## Zr2B [R-3m]
r2SCAN+rVV10 results
elastic shear modulus: 66 GPa
Young's modulus of elasticity: 168 GPa